europium monoxide (Fm-3m) was studied in B3LYP, where its calculated Eg (direct) equals 0.78 eV. When EuO (Fm-3m) is measured, the optical gap is 1.11 eV (rock-salt, 300 K).